{"compound": "BaGa3", "space_group": "P63/mmc", "method": "DFT (r2SCAN)", "magnitude of CQ(Ga) [MHz]": 4.87, "highest nuclear quadrupole resonance frequency of gallium [MHz]": 2.74}
{"compound": "C14H32B2MnO18", "space_group": "P-1", "method": "r2SCAN+rVV10", "mean Mn Bader volume [Å3]": 10.1, "mean H Bader volume [Å3]": 2.9, "mean B Bader volume [Å3]": 1.9, "mean C Bader volume [Å3]": 10.3, "mean O Bader volume [Å3]": 17.6}